## PtI3 (space group P321)
r2SCAN results
N(E) within ~0.4 eV of E_F: 0.667 states/eV per atom

## TaVIr10 (space group Imm2), +3.6% biaxial strain in the (001) plane
r2SCAN results
N(E) within ~0.4 eV of E_F: 0.896 states/eV per atom
strain energy per atom: 67.24 meV atom⁻¹
average in-plane normal stress (+ tensile, − compressive): 19.24 GPa

## Ta3FePt (space group Cmme), on the lattice of Ta3FeNi
r2SCAN results
N(E) within ~0.4 eV of E_F: 0.731 states/eV per atom
electron spin polarization in an energy window around E_F: -14.41 %
maximum spin magnetic moment on a single atom: 2.436 μ_B

## MoHf4Se8Te2 (space group P3m1, no. 156)
r2SCAN+rVV10 results
N(E) within ~0.4 eV of E_F: 0.323 states/eV per atom

## AlIrO4 (space group P-421m, no. 113)
AM05 results
N(E) within ~0.4 eV of E_F: 0.368 states/eV per atom

## ordered Sc4.5In1.5N (space group P-3m1, no. 164)
PBEsol results
N(E) within ~0.4 eV of E_F: 0.786 states/eV per atom
Hill shear modulus: 62.25 GPa
Young's modulus (Voigt–Reuss–Hill average): 152.1 GPa
stiffness matrix element C11: 182.2 GPa
stiffness matrix element C12: 50.53 GPa
stiffness matrix element C13: 41.81 GPa

## ordered Ni3Si0.5Ge0.5 (space group I4/mmm, no. 139)
PBEsol results
N(E) within ~0.4 eV of E_F: 0.657 states/eV per atom

## Ge2Si3C2 (space group R3m, no. 160), at 1.5 GPa
N12 results
N(E) within ~0.4 eV of E_F: 0.139 states/eV per atom